Compound  Symmetry  Method  Result
triclinic MgSc$_5$Nb$_6$O$_{24}$  P1  HSE06  calculated energy gap 4.84 eV
triclinic GaGe$_{11}$F$_{24}$  P1  r2SCAN+D4  calculated density 3.84 g cm⁻³; energy relative to competing phases 63 meV per atom